DFT results

H3O⁺-mediated Si–O bond hydrolysis in Si(OSiH3)(CH3)2–OSiH3 (low-k SiCOH cluster model) in aqueous solution (3 extra explicit H2O, [etchant] = 1 M, associative alternative to the lowest pathway found) was studied in LC-ωPBE-D3(BJ)/SMD//B3LYP-D4 (remark: this method missed its lab check; probably too high, as the hydronium must stay beside the bond), where its Gibbs free energy of activation ΔG‡ at 25 °C for the greatest climb from the reactants or any previously reached minimum equals 91.9 kJ mol⁻¹.
Tungsten incorporated on the hafnium sublattice complexed with an oxygen-site vacancy (W_Hf–V_O) in monoclinic hafnium oxide (space group #14) (charge +2, spin 1, on the O site with 3 Hf at a mean 2.08 Å, about C1 symmetry, nucleus: O with 1 W at 2.00 Å and 2 Hf at 2.12 to 2.14 Å, 2.0 Å from the atom with the most spin) was studied in PBEsol on HSE06 geometries (remark: the sign means little, as η is near 1), where its ¹⁷O nuclear quadrupole coupling e²Qq/h equals 2.63 MHz.
An O atom (bonded to 3 Ga at 1.84 to 1.98 Å) in amorphous Ga-Zn oxide (Ga:Zn = 1:1) (defect-free, quenched sample 4) was studied in r2SCAN with semicore states (remark: such values missed their lab check; a learned potential made the glass), where its ¹⁷O quadrupole coupling C_Q (eQV_zz/h) equals 5.12 MHz.
the gas-phase silylation WH2Cp2 + Si2Cl6 → WH(SiCl3)Cp2 + SiHCl3 was studied in PW6B95-D3(BJ)//ωB97X-D3(BJ) (remark: not checked against measurements; part of the path wasn't followed, so the barrier may be higher), where its enthalpic barrier at 298 K from infinitely separated reactants along the singlet reaction path equals 56.2 kJ mol⁻¹.
the reaction HfCp2Cl* → HfCp2* + Cl* on Si-terminated HfSi(210) (axes b < c < a) was studied in r2SCAN+rVV10//rev-vdW-DF2 (remark: the same calculation in rev-vdW-DF2 missed its lab check; the top lies below the separated reactants or products), where its activation barrier relative to the adsorbed reactant equals 0.69 eV.
Within r2SCAN+rVV10, the etch step (*Si)SiCl3 + *Si-Cl → *Si-*Si + SiCl4(g), where the two that stay were already bonded before the step (SiCl4 leaving, with a neighbour's Cl; once the site has reacted with 2 Cl2; Ge in place of one of the site's Si neighbours) on Si(100)-(2×1), with one Cl on each dimer atom (1.18 nm² cell) (remark: this method missed its lab check on desorption; a ligand bridges two atoms, which the equation doesn't show; includes the strain of a crowded layer; other bonds change too) is found to have a reaction energy with the separated products as the final state of -0.83 eV.
A C atom (in C2H5S; bonded to 2 H, C and S) of reacted EtSH (split into C2H5S (on Y) and H (on O)) on bixbyite Y2O3(111) fluorinated to 3.1 bridge-bonded F atoms nm⁻² (adsorbate coverage of 0.52 per nm²) was studied in HSE06 ΔSCF on r2SCAN+rVV10 geometries (remark: not checked against measurements; other products may be lower), where its core-level C 1s binding-energy shift relative to C bonded to 2 H, C and S in gaseous EtSH equals -1.52 eV.
Within rev-vdW-DF2, the band of the N-C stretch of CH2 bonded to C and N (mixed with the rock of CH3 bonded to C; the 2nd highest in wavenumber of 4 such; one mode per cell) at the reacting site after the step Hf(NEtMe)4 → Hf(NEtMe)3* + NEtMe* on pristine (0001) face of beta-Si3N4 (1.5 nm² per periodic cell) (remark: the product may have lower forms) is found to have an average bond length for the stretching mode of 1.512 Å.